First-principles data

compound, symmetry, system, functional, DOS within ~0.4 eV of E_F [states/eV per atom]
AgBaMg₂Zn, I4mm, "substitutional cadmium on the silver site, 1 out of 9", HSE06, 0.581
orthorhombic iron tetraboride, -, -, GAM, 0.366
BiCu₃O₄, Pm-3n, -, r2SCAN, 0.410
AuGa₄Pt₃Sr₂, C222, "substitutional aluminum on the gallium site (site 2 of 3), 1 out of 12", r2SCAN+SOC, 0.473